Calculated properties

optPBE-vdW run on Cu2SnP2(11-20) (P-3m1), 7.6 Å film finished: density of states within about 0.2 eV of the Fermi level = 0.475 states/eV per atom
r2SCAN+SOC run on NbWMo(0 0 1) (C2/m), 9.0 Å film finished: density of states within about 0.2 eV of the Fermi level = 0.740 states/eV per atom
HSE12 run on Ag3Cu2 (P4/nmm) finished: density of states within about 0.2 eV of the Fermi level = 0.239 states/eV per atom
PBEsol run on Sc4NiCu2Ga (R-3m) finished: density of states within about 0.2 eV of the Fermi level = 0.716 states/eV per atom, shear modulus (Hill average) = 43.45 GPa, Young's modulus (Hill average) = 113.9 GPa, elastic constant C11 = 162.0 GPa, elastic constant C12 = 79.91 GPa, elastic constant C13 = 59.34 GPa